Calculated properties

We ran r2SCAN on La3MnAl3Ge2 (space group P-62m, #189) and found that its unscreened plasma frequency is 1.75 eV, its RMS Fermi velocity is 2.47 ×10⁵ m/s, its ρ0 × λ is 42.6 ×10⁻¹⁶ Ω m², its minimum plasma frequency is 1.70 eV, its largest intraband plasma frequency is 1.86 eV and its ρλ product along the best axis is 38.8 ×10⁻¹⁶ Ω m². When Ca2AgGeSi2 (space group Fmmm, #69) is calculated with r2SCAN, the unscreened plasma frequency is 1.95 eV, the RMS Fermi velocity is 4.89 ×10⁵ m/s, the ρ0 × λ is 65.5 ×10⁻¹⁶ Ω m², the minimum plasma frequency is 1.64 eV, the largest intraband plasma frequency is 2.40 eV and the ρλ product along the best axis is 45.0 ×10⁻¹⁶ Ω m².